According to OFR2, a neutral tantalum vacancy (VTa) (15-fold site) in hexagonal Rh3 Ta4 in P6/mmm (28-atom cell, Rh-rich) (remark: doubtful: it includes the strain energy of another functional's geometry) has a ΔE_f of 3.32 eV.
At the DFT (PBEsol) level, a neutral rhodium-on-germanium antisite (RhGe) (5-fold site) in tetragonal Ge3 La2 Rh4 Zn1 in P-4m2 (30-atom cell, from the pure elements) shows a ΔE_f of 2.07 eV.
According to DFT (PBEsol), a neutral O vacancy in Sc3InO in Pm-3m (35-atom cell, from the pure elements) has a ΔE_f of 6.76 eV.
According to MACE-MPA-0 (machine-learned potential), a neutral La interstitial in La4Pt3Au in Pmm2 (32-atom cell, from the pure elements) has a ΔE_f of 2.32 eV.
According to DFT (PBEsol), a neutral zirconium-on-vanadium antisite (Zr_V) in tetragonal Rh6 V1 Zr1 in P4/mmm (32-atom cell, from the pure elements) has a ΔE_f of -0.97 eV.
According to DFT (r2SCAN), a neutral Ca-on-Pt antisite (site 1 of 3) in Ca2Pt4Al3Si in P-4m2 (30-atom cell, from the pure elements) has a ΔE_f of 3.18 eV.
At the hybrid DFT (HSE06) level, a neutral platinum-on-germanium antisite (PtGe) (4-fold site) in tetragonal Ca2 Cu4 Ge3 Pt1 in P-4m2 (30-atom cell, from the pure elements) (remark: doubtful: it includes the strain energy of another functional's geometry) shows a ΔE_f of -0.42 eV.
According to DFT-LDA, a neutral gallium-on-antimony antisite (GaSb) in tetragonal Al1 Ga2 P1 Sb2 in I-4m2 (30-atom cell, from the pure elements) (remark: doubtful: it includes the strain energy of another functional's geometry) has a ΔE_f of 1.68 eV.
According to PET-MAD-S 1.6 (machine-learned potential), a neutral silicon vacancy (VSi) (next to 4 Mo, 2 Si and 4 Ta) in monoclinic Mo2 Si3 Ta2 W1 in C2/c (32-atom cell, from the pure elements) has a ΔE_f of 2.47 eV.
At the PET-OMAD-S (machine-learned potential) level, neutral carbon in an interstitial position (Cᵢ) in orthorhombic Au3 Ba2 Si1 in Pmm2 (24-atom cell, from the pure elements) shows a ΔE_f of 0.92 eV.
According to MACE-MPA-0 (machine-learned potential), a neutral hafnium-on-niobium antisite (HfNb) in rhombohedral Hf5 N6 Nb1 in R32 (48-atom cell, from the pure elements) has a ΔE_f of -1.37 eV.
According to DFT (r2SCAN), a neutral Si vacancy in Sc4SiAsS2 in P2/m (32-atom cell, from the pure elements) has a ΔE_f of 1.82 eV.
According to DFT (r2SCAN), a neutral O vacancy (site 1 of 4) in SrGa2B2O7 in Cmcm (48-atom cell, from the pure elements) has a ΔE_f of 5.59 eV.
According to PET-OMat-S (machine-learned potential), a neutral aluminum-on-platinum antisite (AlPt) (10-fold site) in hexagonal Al6 Ca1 Pt4 in P-6m2 (66-atom cell, from the pure elements) has a ΔE_f of 2.02 eV.
According to DFT (r2SCAN), a neutral gallium-on-platinum antisite (GaPt) (4-fold site) in tetragonal Ga4 Ir1 Pt3 Sr2 in P-4m2 (30-atom cell, from the pure elements) has a ΔE_f of 1.66 eV.
At the hybrid DFT (HSE06) level, a neutral platinum self-interstitial (Ptᵢ) in monoclinic P1 Pt6 Y2 in C2/m (36-atom cell, from the pure elements) (remark: doubtful: it includes the strain energy of another functional's geometry) shows a ΔE_f of 2.36 eV.
According to DFT (PBEsol), a neutral zinc-on-tantalum antisite (ZnTa) in tetragonal Fe1 Ir2 Ni1 Ta2 Zn2 in P-4m2 (32-atom cell, from the pure elements) has a ΔE_f of 1.17 eV.
According to hybrid DFT (HSE06), a neutral oxygen vacancy (VO) in orthorhombic O2 Pd1 Ra1 in Cmcm (32-atom cell, from the pure elements) (remark: doubtful: it includes the strain energy of another functional's geometry) has a ΔE_f of 2.75 eV.
According to hybrid DFT (HSE06), a neutral gallium-on-iridium antisite (GaIr) (site 3 of 3) in tetragonal Ca2 Ga3 Ir4 Zn1 in P-4m2 (30-atom cell, from the pure elements) (remark: doubtful: it includes the strain energy of another functional's geometry) has a ΔE_f of 0.64 eV.
According to DFT (r2SCAN), a neutral nickel vacancy (VNi) (next to 4 Ag, 4 Co and 4 Ni) in tetragonal Ag1 Co4 Ni3 in P-4m2 (32-atom cell, from the pure elements) has a ΔE_f of 0.88 eV.
According to PET-MAD-S 1.6 (machine-learned potential), a neutral Zn-on-Cd antisite (site 1 of 2) in Cd3ZnS2Se2 in Cmm2 (32-atom cell, from the pure elements) has a ΔE_f of -0.20 eV.
According to DFT (PBEsol), a neutral thallium vacancy (VTl) in cubic F6 Li1 Sc1 Tl2 in Fm-3m (40-atom cell, from the pure elements) has a ΔE_f of 2.88 eV.
At the DFT-LDA level, a neutral Si vacancy in LiTaRuSi in F-43m (32-atom cell, from the pure elements) (remark: doubtful: it includes the strain energy of another functional's geometry) shows a ΔE_f of 5.09 eV.
At the PET-MAD-S 1.6 (machine-learned potential) level, a neutral Pt-on-Au antisite in Pt4PdAu in P4/mmm (24-atom cell, from the pure elements) shows a ΔE_f of -0.09 eV.
According to MACE-MPA-0 (machine-learned potential), a neutral germanium-on-tin antisite (GeSn) (next to 1 Ge, 2 Si and 1 Sn) in triclinic Ge6 Si1 Sn5 in P1 (24-atom cell, from the pure elements) has a ΔE_f of -0.04 eV.
According to optPBE-vdW, a neutral Ba vacancy (site 2 of 2) in Ba3HfFe2O9 in P-3m1 (30-atom cell, from the pure elements) (remark: doubtful: it includes the strain energy of another functional's geometry) has a ΔE_f of 7.71 eV.
According to DFT (PBEsol), a neutral Se vacancy (next to 1 Mo and 2 Nb) in a sheet of NbMo2Se6 (27-atom cell, from the pure elements) has a ΔE_f of 2.62 eV.
According to DFT-LDA, a neutral nickel self-interstitial (Niᵢ) in tetragonal Al4 Ir3 Ni1 Y2 in P-4m2 (30-atom cell, from the pure elements) (remark: doubtful: it includes the strain energy of another functional's geometry) has a ΔE_f of 0.46 eV.
At the hybrid DFT (HSE06) level, a neutral Nb vacancy (site 1 of 3) in Nb7Rh in R-3m (32-atom cell, Rh-rich) (remark: doubtful: it includes the strain energy of another functional's geometry) shows a ΔE_f of 3.65 eV.
At the PET-OMat-S+D3(BJ) (machine-learned potential) level, neutral helium in an interstitial position (Heᵢ) in orthorhombic Cs2 Mg1 Pb1 in Cmcm (32-atom cell, from the pure elements) shows a ΔE_f of 0.06 eV.
According to rev-vdW-DF2, a neutral tantalum-on-tungsten antisite (TaW) in orthorhombic S4 Ta1 W1 in Pmmn (24-atom cell, from the pure elements) (remark: doubtful: it includes the strain energy of another functional's geometry) has a ΔE_f of -0.67 eV.
According to DFT (PBEsol), a neutral Hf vacancy in Hf2Zr2CN3 in R-3m (32-atom cell, from the pure elements) (remark: doubtful) has a ΔE_f of 3.14 eV.